Q: What does HSE12 give for the (11-20) surface of CsCaSbCl6 in P312 (14.0 Å film)?
A: The computed smallest direct gap is 4.556 eV.

Task: estimate the rVV10 result for a sheet of Ge3As2P in C2/m (number of layers: 2).
Answer: computed smallest direct gap 0.864 eV

Q: What does HSE06 hybrid DFT give for the (010) surface of AgIn2Te3I in Cm (6.7 Å film)?
A: The computed smallest direct gap is 1.243 eV.

Q: What does DFT-LDA give for a sheet of HfSn2S3Se3 in R3 (layer number N = 1)?
A: The computed smallest direct gap is 0.860 eV.

Task: estimate the HSE06 hybrid DFT result for a (11-20) slab of MgHg3S3Se in R3m (slab thickness = 10.4 Å).
Answer: computed smallest direct gap 1.620 eV

Task: estimate the sX-LDA result for a (001) slab of Rb2MoO2S2 in C2/c (slab thickness = 4.2 Å).
Answer: computed smallest direct gap 3.184 eV

Task: estimate the OFR2 result for a (110) slab of Sc4OsCl4 in C2/c (slab thickness = 15.9 Å).
Answer: computed smallest direct gap 0.774 eV

Task: estimate the r2SCAN+D3(BJ) result for a sheet of AgInP2Se6 in P-31c (1 layer).
Answer: computed smallest direct gap 1.562 eV